Task: estimate the r²SCAN result for NiCoFe4 [P3m1].
Answer: magnetization M 2.4 Bohr magnetons per atom

Task: estimate the GGA-PBEsol result for HfLuN2 [I41/amd].
Answer: magnetization M 0.0 Bohr magnetons per atom

Q: What does r²SCAN give for LiSi3B6 [Cmce]?
A: The magnetization M is 0.0 Bohr magnetons per atom.

Task: estimate the r2SCAN+rVV10 result for BaSrTi2O6 [R3m].
Answer: magnetization M 0.0 Bohr magnetons per atom